DFT results

Calculations on Na2InBiI6 (R3, No. 146) (+1% biaxial strain in the (0001) plane, other dimensions held) with HSE06 yield an average nearest-neighbor distance of 3.165 Å, a shortest In–neighbor distance in the first coordination shell of 3.445 Å and a longest In–X distance (X = first-shell neighbor) of 3.510 Å.
Calculations on rhodium germanide (Pnma, No. 62) (+1.5% shear strain between [010] and [001]) with r²SCAN yield an average nearest-neighbor distance of 2.475 Å, a shortest Rh–neighbor distance in the first coordination shell of 2.475 Å and a longest Rh–X distance (X = first-shell neighbor) of 2.557 Å.
Calculations on Y2ScIrAl3Sn2 (Amm2) (on the lattice of Y2ScIrGa3Sn2) with r²SCAN yield an average nearest-neighbor distance of 2.753 Å and an average distance from the Al site to its first coordination shell of 2.974 Å.
With r²SCAN+rVV10, we obtain for PbBiTe3 (P21/m, No. 11) (on the lattice of GeBiTe3) an average nearest-neighbor distance of 3.040 Å and a mean Pb-site bond distance (CN = 6) of 3.115 Å.
Calculations on strontium metatantalate (C2/m, No. 12) (+1.5% biaxial strain in the (100) plane, other dimensions held) with HSE06 yield an average nearest-neighbor distance of 1.955 Å, a shortest Ta–neighbor distance in the first coordination shell of 1.818 Å and a longest Ta–X distance (X = first-shell neighbor) of 2.217 Å.
With r²SCAN, we obtain for VZrCN (P4mm, No. 99) (on the lattice of TiZrCN) an average nearest-neighbor distance of 2.102 Å and a mean V-site bond distance (CN = 6) of 2.218 Å.
Calculations on C12H12Br2Cl2CuN2 (P-1, No. 2) (+3% biaxial strain in the (001) plane, other dimensions held) with HSE06+D3 yield an average nearest-neighbor distance of 1.293 Å, a shortest H–neighbor distance in the first coordination shell of 1.084 Å and a longest H–X distance (X = first-shell neighbor) of 1.094 Å.
With r²SCAN, we obtain for BaAu4Sb2 (R-3m, No. 166) (on the lattice of SrAu4Sb2) an average nearest-neighbor distance of 2.835 Å and a mean Ba-site bond distance (CN = 14) of 3.562 Å.
Calculations on BaIn2SnO6 (R-3, No. 148) (on the lattice of SrIn2SnO6) with r²SCAN yield an average nearest-neighbor distance of 2.132 Å and a mean Ba-site bond distance (CN = 6) of 2.599 Å.
Calculations on Al3B4P5As2 (Imm2) (+1.5% biaxial strain in the (010) plane, other dimensions held) with r²SCAN yield an average nearest-neighbor distance of 2.171 Å, a shortest Al–neighbor distance in the first coordination shell of 2.312 Å and a longest Al–X distance (X = first-shell neighbor) of 2.405 Å.
Calculations on Ta3W13 (Amm2, No. 38) (+2% uniaxial strain along [010], other dimensions held) with r²SCAN yield an average nearest-neighbor distance of 2.756 Å, a shortest W–neighbor distance in the first coordination shell of 2.731 Å and a longest W–X distance (X = first-shell neighbor) of 2.826 Å.
Calculations on molybdenum phosphide (P-6m2, No. 187) (+2.4% shear strain between [11-20] and [0001]) with r²SCAN yield an average nearest-neighbor distance of 2.429 Å, a shortest Mo–neighbor distance in the first coordination shell of 2.429 Å and a longest Mo–X distance (X = first-shell neighbor) of 2.479 Å.
Calculations on DyFe3B2 (P6/mmm, No. 191) (+6.75% shear strain between [11-20] and [0001]) with PBEsol yield an average nearest-neighbor distance of 2.140 Å, a shortest B–neighbor distance in the first coordination shell of 1.994 Å and a longest B–X distance (X = first-shell neighbor) of 2.113 Å.
With PBEsol, we obtain for Fe3Co4Sn (P4/mmm, No. 123) (on the lattice of Fe3Co4Ge) an average nearest-neighbor distance of 2.407 Å and a mean Sn-site bond distance (CN = 8) of 2.495 Å.
Calculations on PbZn4S3Te2 (I4/mmm, No. 139) (on the lattice of PbCd4S3Te2) with r²SCAN yield an average nearest-neighbor distance of 2.530 Å.
With r²SCAN+D3(BJ), we obtain for Hf2SnTe6 (C2/m, No. 12) (on the lattice of Hf2VTe6) an average nearest-neighbor distance of 2.852 Å and a mean Sn-site bond distance (CN = 6) of 2.922 Å.